Simulation summary

- trigonal NaPdIO6 (#149): r2SCAN shifted to the HSE06 gap onset of direct absorption at 1 per μm 3.49 eV, calculated onset above band gap 0.15 eV, onset of direct absorption at 10 per μm 3.64 eV, direct absorption at 589 nm 0.00 per μm, efficiency of an ideal solar cell 0.5 μm thick by direct absorption 1.3 %
- monoclinic C5H5ClCuN2O3 (#15): r2SCAN+rVV10 shifted to the HSE06 gap onset of direct absorption at 1 per μm 3.42 eV, calculated onset above band gap 0.01 eV, onset of direct absorption at 10 per μm 4.67 eV, direct absorption at 589 nm 0.00 per μm, efficiency of an ideal solar cell 0.5 μm thick by direct absorption 1.1 %
- trigonal CsMo3I3Cl4 (#163): r2SCAN+U+rVV10 shifted to the HSE06 gap onset of direct absorption at 1 per μm 3.53 eV, calculated onset above band gap 0.02 eV, onset of direct absorption at 10 per μm 3.70 eV, direct absorption at 589 nm 0.00 per μm, efficiency of an ideal solar cell 0.5 μm thick by direct absorption 1.1 %
- BiAlBr6 (P-1): r2SCAN+rVV10 shifted to the HSE06 gap onset of direct absorption at 1 per μm 3.77 eV, calculated onset above band gap 0.13 eV, onset of direct absorption at 10 per μm 4.07 eV, direct absorption at 589 nm 0.00 per μm, efficiency of an ideal solar cell 0.5 μm thick by direct absorption 0.4 %
- orthorhombic LiCa2Br5 (#63): r2SCAN+rVV10 shifted to the HSE06 gap onset of direct absorption at 1 per μm 6.05 eV, calculated onset above band gap 0.37 eV, onset of direct absorption at 10 per μm 6.23 eV, direct absorption at 589 nm 0.00 per μm, efficiency of an ideal solar cell 0.5 μm thick by direct absorption 0.0 %
- Ba4Ta2O9 (C2/c): r2SCAN shifted to the HSE06 gap onset of direct absorption at 1 per μm 5.31 eV, calculated onset above band gap 0.33 eV, onset of direct absorption at 10 per μm 5.63 eV, direct absorption at 589 nm 0.00 per μm, efficiency of an ideal solar cell 0.5 μm thick by direct absorption 0.0 %
- tetragonal cesium uranate (#139): r2SCAN shifted to the HSE06 gap+SOC onset of direct absorption at 1 per μm 3.82 eV, calculated onset above band gap 0.68 eV, onset of direct absorption at 10 per μm 4.40 eV, direct absorption at 589 nm 0.00 per μm, efficiency of an ideal solar cell 0.5 μm thick by direct absorption 0.4 %
- β-zirconium nitride chloride: r2SCAN+rVV10 shifted to the HSE06 gap onset of direct absorption at 1 per μm 3.82 eV, calculated onset above band gap 1.09 eV, onset of direct absorption at 10 per μm 4.04 eV, direct absorption at 589 nm 0.00 per μm, efficiency of an ideal solar cell 0.5 μm thick by direct absorption 0.7 %
- trigonal HfP2O6Cl2 (#164): r2SCAN+rVV10 shifted to the HSE06 gap onset of direct absorption at 1 per μm 6.44 eV, calculated onset above band gap 0.20 eV, onset of direct absorption at 10 per μm 7.20 eV, direct absorption at 589 nm 0.00 per μm, efficiency of an ideal solar cell 0.5 μm thick by direct absorption 0.0 %
- monoclinic chromium trioxide (#14): r2SCAN+rVV10 shifted to the HSE06 gap onset of direct absorption at 1 per μm 3.21 eV, calculated onset above band gap 0.07 eV, onset of direct absorption at 10 per μm 3.77 eV, direct absorption at 589 nm 0.00 per μm, efficiency of an ideal solar cell 0.5 μm thick by direct absorption 2.7 %
- Cs6BrCl5 (C2/m): r2SCAN+rVV10 shifted to the HSE06 gap onset of direct absorption at 1 per μm 6.01 eV, calculated onset above band gap 0.08 eV, onset of direct absorption at 10 per μm 6.55 eV, direct absorption at 589 nm 0.00 per μm, efficiency of an ideal solar cell 0.5 μm thick by direct absorption 0.0 %
- triclinic C12H14N4O6 (#2): r2SCAN+rVV10 shifted to the HSE06 gap onset of direct absorption at 1 per μm 4.26 eV, calculated onset above band gap 0.63 eV, onset of direct absorption at 10 per μm 4.32 eV, direct absorption at 589 nm 0.00 per μm, efficiency of an ideal solar cell 0.5 μm thick by direct absorption 0.1 %
- rhombohedral strontium nitride bromide (#166): r2SCAN shifted to the HSE06 gap onset of direct absorption at 1 per μm 2.96 eV, calculated onset above band gap 0.07 eV, onset of direct absorption at 10 per μm 3.64 eV, direct absorption at 589 nm 0.00 per μm, efficiency of an ideal solar cell 0.5 μm thick by direct absorption 4.9 %
- trigonal thallium aluminum molybdate (#164): r2SCAN shifted to the HSE06 gap onset of direct absorption at 1 per μm 5.41 eV, calculated onset above band gap 0.16 eV, onset of direct absorption at 10 per μm 5.48 eV, direct absorption at 589 nm 0.00 per μm, efficiency of an ideal solar cell 0.5 μm thick by direct absorption 0.0 %
- tetragonal silica (#122): r2SCAN shifted to the HSE06 gap onset of direct absorption at 1 per μm 9.23 eV, calculated onset above band gap 1.51 eV, onset of direct absorption at 10 per μm 9.57 eV, direct absorption at 589 nm 0.00 per μm, efficiency of an ideal solar cell 0.5 μm thick by direct absorption 0.0 %
- monoclinic Na6Si2S7 (#15): r2SCAN shifted to the HSE06 gap onset of direct absorption at 1 per μm 4.60 eV, calculated onset above band gap 0.33 eV, onset of direct absorption at 10 per μm 4.92 eV, direct absorption at 589 nm 0.00 per μm, efficiency of an ideal solar cell 0.5 μm thick by direct absorption 0.0 %
- monoclinic K(H3PO4)(H2PO4) (#14): r2SCAN shifted to the HSE06 gap onset of direct absorption at 1 per μm 8.60 eV, calculated onset above band gap 1.07 eV, onset of direct absorption at 10 per μm 9.35 eV, direct absorption at 589 nm 0.00 per μm, efficiency of an ideal solar cell 0.5 μm thick by direct absorption 0.0 %
- Ca2ScUO6 (P21/c): r2SCAN+U shifted to the HSE06 gap onset of direct absorption at 1 per μm 5.53 eV, calculated onset above band gap 1.64 eV, onset of direct absorption at 10 per μm 5.76 eV, direct absorption at 589 nm 0.00 per μm, efficiency of an ideal solar cell 0.5 μm thick by direct absorption 0.0 %
- Bi2WO6 (Pca21): r2SCAN shifted to the HSE06 gap onset of direct absorption at 1 per μm 3.99 eV, calculated onset above band gap 0.62 eV, onset of direct absorption at 10 per μm 4.60 eV, direct absorption at 589 nm 0.00 per μm, efficiency of an ideal solar cell 0.5 μm thick by direct absorption 0.4 %
- SrLaMnTaO6 (Pc): r2SCAN+U shifted to the HSE06 gap onset of direct absorption at 1 per μm 4.21 eV, calculated onset above band gap 0.12 eV, onset of direct absorption at 10 per μm 4.58 eV, direct absorption at 589 nm 0.00 per μm, efficiency of an ideal solar cell 0.5 μm thick by direct absorption 0.0 %
- hexagonal RbSrBO3 (#194): r2SCAN shifted to the HSE06 gap onset of direct absorption at 1 per μm 5.90 eV, calculated onset above band gap 1.07 eV, onset of direct absorption at 10 per μm 7.63 eV, direct absorption at 589 nm 0.00 per μm, efficiency of an ideal solar cell 0.5 μm thick by direct absorption 0.0 %
- orthorhombic Ba2Nb2TeO10 (#61): r2SCAN shifted to the HSE06 gap onset of direct absorption at 1 per μm 5.07 eV, calculated onset above band gap 0.12 eV, onset of direct absorption at 10 per μm 5.37 eV, direct absorption at 589 nm 0.00 per μm, efficiency of an ideal solar cell 0.5 μm thick by direct absorption 0.0 %
- CaBiO(PO4) (P-1): r2SCAN shifted to the HSE06 gap+SOC onset of direct absorption at 1 per μm 4.55 eV, calculated onset above band gap 0.10 eV, onset of direct absorption at 10 per μm 4.99 eV, direct absorption at 589 nm 0.00 per μm, efficiency of an ideal solar cell 0.5 μm thick by direct absorption 0.0 %
- triclinic ZnTaO3F (#2): r2SCAN shifted to the HSE06 gap onset of direct absorption at 1 per μm 6.26 eV, calculated onset above band gap 0.25 eV, onset of direct absorption at 10 per μm 6.50 eV, direct absorption at 589 nm 0.00 per μm, efficiency of an ideal solar cell 0.5 μm thick by direct absorption 0.0 %
- orthorhombic Ba3GaS4Br (#62): r2SCAN+rVV10 shifted to the HSE06 gap onset of direct absorption at 1 per μm 4.39 eV, calculated onset above band gap 0.32 eV, onset of direct absorption at 10 per μm 4.79 eV, direct absorption at 589 nm 0.00 per μm, efficiency of an ideal solar cell 0.5 μm thick by direct absorption 0.0 %
- orthorhombic SrBiGaO4 (#63): r2SCAN shifted to the HSE06 gap+SOC onset of direct absorption at 1 per μm 3.28 eV, calculated onset above band gap 0.70 eV, onset of direct absorption at 10 per μm 3.51 eV, direct absorption at 589 nm 0.00 per μm, efficiency of an ideal solar cell 0.5 μm thick by direct absorption 1.9 %
- triclinic KCoCrF6 (#2): r2SCAN+U shifted to the HSE06 gap onset of direct absorption at 1 per μm 4.43 eV, calculated onset above band gap 0.28 eV, onset of direct absorption at 10 per μm 6.15 eV, direct absorption at 589 nm 0.00 per μm, efficiency of an ideal solar cell 0.5 μm thick by direct absorption 0.0 %
- orthorhombic RbTl4I5 (#71): r2SCAN+rVV10 shifted to the HSE06 gap onset of direct absorption at 1 per μm 3.07 eV, calculated onset above band gap 0.06 eV, onset of direct absorption at 10 per μm 3.68 eV, direct absorption at 589 nm 0.00 per μm, efficiency of an ideal solar cell 0.5 μm thick by direct absorption 3.7 %
- CoSb2O3Cl2 (P-1): r2SCAN+U+rVV10 shifted to the HSE06 gap onset of direct absorption at 1 per μm 4.06 eV, calculated onset above band gap 0.26 eV, onset of direct absorption at 10 per μm 4.44 eV, direct absorption at 589 nm 0.00 per μm, efficiency of an ideal solar cell 0.5 μm thick by direct absorption 0.0 %
- monoclinic Cs2RuF8 (#12): r2SCAN shifted to the HSE06 gap onset of direct absorption at 1 per μm 3.42 eV, calculated onset above band gap 0.00 eV, onset of direct absorption at 10 per μm 4.63 eV, direct absorption at 589 nm 0.00 per μm, efficiency of an ideal solar cell 0.5 μm thick by direct absorption 0.7 %
- monoclinic Cs3ScSe3 (#12): r2SCAN+rVV10 shifted to the HSE06 gap onset of direct absorption at 1 per μm 3.69 eV, calculated onset above band gap 0.49 eV, onset of direct absorption at 10 per μm 3.99 eV, direct absorption at 589 nm 0.00 per μm, efficiency of an ideal solar cell 0.5 μm thick by direct absorption 0.9 %
- monoclinic LiYb(CO3)2 (#15): r2SCAN shifted to the HSE06 gap onset of direct absorption at 1 per μm 3.69 eV, calculated onset above band gap 0.02 eV, onset of direct absorption at 10 per μm 3.74 eV, direct absorption at 589 nm 0.00 per μm, efficiency of an ideal solar cell 0.5 μm thick by direct absorption 0.6 %